Calculated properties

crystal  case  method  remark  harm. freq. [cm^-1]
amorphous SiO2 with 4.1 OH/nm²  band of the rock of CH3 bonded to C (mixed with the rock of CH3 bonded to N; one mode per cell) at the reacting site after the step (O)2Hf(NEtMe)2* + H2O → (O)2Hf(NEtMe)(OH)* + HNEtMe (earlier: Hf(NEtMe)4 binds at O-H and loses NEtMe as HNEtMe, then the grafted group loses NEtMe as HNEtMe to another O-H), 1.5 nm² cell  r²SCAN+rVV10  such values missed their lab check in r2SCAN+rVV10; one small patch, and a learned potential made the glass; the product may have lower forms  1102